Calculated properties

We ran r2SCAN+rVV10 on a 6-cation-layer (100) free-standing slab of ZnO in the body-centred tetragonal (P42/mnm) phase (Miller indices referred to a 5.5 × 5.5 × 3.3 Å cell, 2×1 surface cell, 2 HF adsorbed per 36 Å² cell on each surface) (remark: not checked against measurements) and found that its mean bond length of O bound to 4 cations (at the surface) is 1.97 Å, its mean Bader charge of O bound to 4 cations (at the surface) is -1.27 e, its mean bond length of H2O bound to 1 cation (at the surface) is 2.01 Å and its mean Bader charge of H2O bound to 1 cation (at the surface) is 0.06 e.